Simulation summary

Within DFT-r2SCAN, Au2In6Sn (P-3m1) (remark: doubtful) is found to have a density of states within about 0.4 eV of the Fermi level of 0.301 states/eV per atom. MgAu8Ga2 (C2/m) was studied in PET-OMat-S (machine-learned potential) (remark: without LO-TO splitting), where its top optical phonon equals 235 cm-1. Zr2HfCN2 (100) (#139) (9.7 Å film) was studied in MS0, where its work function equals 2.8 eV. Fe-site Re in tetragonal FeSi2 (1 in 8) was studied in DFT-HSE06, where its substitution energy equals -0.5 eV. Within GW (G0W0@r²SCAN), LaKS2 (11-20) (#166) (4.2 Å film) (remark: doubtful) is found to have a calculated smallest direct gap of 5.656 eV. Within DFT-r2SCAN, Ti4BaO6 (#123) is found to have a density of states within about 0.4 eV of the Fermi level of 0.433 states/eV per atom. The (110) surface of Rb3TaSe2Po2 (Fmm2) (8.5 Å film) was studied in SCAN+rVV10 (remark: doubtful: it includes the strain energy of another functional's geometry), where its surface energy equals 0.2 J/m2. Within WC, GaMnSc2C (#12) is found to have a calculated band gap of 0.0 eV. Within DFT-PBEsol, V3N5 (#63) is found to have a density of states within about 0.4 eV of the Fermi level of 0.126 states/eV per atom. Within PET-OMAD-S (machine-learned potential), neutral antisite Ga on the Zn sublattice (4-fold site) in GaZn3Pd4Ba2 (#115) (30-atom cell, from the pure elements) is found to have a defect formation energy of -0.3 eV. PdMgSrBa (11-20) (#160) (6.9 Å film) was studied in DFT-PBEsol, where its work function equals 2.8 eV. Within DFT-r2SCAN, AlAuTi (110) (#107) (4.1 Å film) is found to have a work function of 4.5 eV.